compound  symmetry  case  theory  remark  change in the relaxed work of separation per Se atom (its segregation energy from the crystal to the new surface, negative if it embrittles) [eV]  relative change in the relaxed work of separation (from the pure crystal's) [%]
Co  P63/mmc  cleavage through a sheet of Se on Co sites in the (0001) plane, 4.78 Se per nm² or 1 per 4 primitive cells of the plane, neutral cell, cut between atomic planes 1.98 Å apart  DFT-PBEsol  this method missed its lab check  -1.95  -29.5